Calculations on Ta2NbN3 (tantalum niobium nitride) (P-6m2) with PET-OMAD-S (machine-learned potential) yield an energy relative to the Imm2 ordering with 50% unlike pairs of 1.177 meV per atom.